At the hybrid DFT (HSE06) level, the Nb–vacancy complex (Nb(Hf)–V(O)) in m-hafnium(IV) oxide (charge -1, spin 1, on the O site with 4 Hf at a mean 2.20 Å, about C1 symmetry, nucleus: Hf with 6 O at 2.00 to 2.27 Å, 3.28 Å from the atom with the most spin) (remark: hardly checked against measurements for such a metal; the isotropic part lacks core polarization) shows an isotropic hyperfine coupling constant of ¹⁷⁷Hf of -11.6 MHz and a ¹⁷⁷Hf anisotropic hyperfine parameter b (A∥ = a + 2b) of -0.94 MHz.